Calculated properties

| compound | functional | work of separation [J/m²] | shortest distance across [Å] | interface dipole [eV] |
|---|---|---|---|---|
| orthorhombic barium titanate (100) grown on tetragonal hafnium oxide (001) | r²SCAN+rVV10 | 1.56 | 1.92 | -0.71 |